DFT results

gaseous Co(CF3)(CO)3, name: tricarbonyl(trifluoromethyl)cobalt / ωB97M-V without VV10//ωB97X-D3(BJ) (remark: a ground state's spin is unsure) / dipole moment 3.82 D
gaseous Lu(C13H28N3)3 (C13H28N3 has SMILES CC(C)N=C([N-]C(C)C)N(C(C)C)C(C)C), from the crystal with space group P21/c, 4 formula units per primitive cell, hypothetical packing copied from the Ce analogue / rev-vdW-DF2 / dipole moment 0.87 D / mean Lu-N bond length 2.323 Å
gaseous InCl2(hfac), name: dichloro(hexafluoroacetylacetonato)indium / ωB97M-V without VV10//ωB97X-D3(BJ) / dipole moment 2.05 D
gaseous RhH(hfac)I(CO)2, hfac: hexafluoroacetylacetonate / ωB97X-D3(BJ) / dipole moment 4.20 D
gaseous Mo(HCOO)I3 / ωB97X-D3(BJ) / dipole moment 2.40 D
gaseous RhH(SiCl3)Cl(CO) / ωB97X-D3(BJ) / dipole moment 3.30 D
gaseous Ti(C9H19O4Si2)2(OSiMe3)2 (C9H19O4Si2 has SMILES C[Si](C)(C)OC(=O)C=C([O-])O[Si](C)(C)C), from the crystal with space group C2/c, 2 formula units per primitive cell, hypothetical packing copied from the Zr analogue / rev-vdW-DF2 / dipole moment 0.52 D / lowest harmonic wavenumber 20 cm-1 / mean Ti-O bond length 1.971 Å
gaseous SeMePh, name: methyl(phenyl)selenium / ωB97M-V without VV10//ωB97X-D3(BJ) / dipole moment 1.15 D
gaseous Si(CH3)2(N(CH3)2)(NH2) / ωB97X-D3(BJ) / dipole moment 0.47 D
gaseous IrH(SiCl3)(EtCp) / ωB97X-D3(BJ) / dipole moment 4.13 D
gaseous Ru(C17H29)(C13H19) (C17H29 has SMILES CC(C)(C)c1cc(C(C)(C)C)[c-](C(C)(C)C)c1, C13H19 has SMILES C=C(C)[CH-]C1=CCC2CC1C2(C)C), from the crystal with space group P212121, 4 formula units per primitive cell, hypothetical packing copied from the Fe analogue / rev-vdW-DF2 / dipole moment 1.14 D / mean Ru-C bond length 2.218 Å
gaseous In((CH3)3CNH)F2 / ωB97X-D3(BJ) / dipole moment 4.59 D
gaseous W(CO)4(py), name: tetracarbonyl(pyridine)tungsten / ωB97M-V without VV10//ωB97X-D3(BJ) / dipole moment 10.69 D
gaseous Zr(NH2)2F2 / ωB97X-D3(BJ) / dipole moment 2.76 D
gaseous Mo(C9H14N2)(CO)5 (C9H14N2 has SMILES C=CCN1[C-]=[N+](CC=C)CC1), from the crystal with space group P21/c, 4 formula units per primitive cell, hypothetical packing copied from the W analogue / rev-vdW-DF2 / dipole moment 8.54 D / lowest harmonic wavenumber 19 cm-1 / mean Mo-C bond length 2.077 Å
gaseous Y(OH)(OiPr)2, name: hydroxodiisopropoxoyttrium / ωB97M-V without VV10//ωB97X-D3(BJ) / dipole moment 0.17 D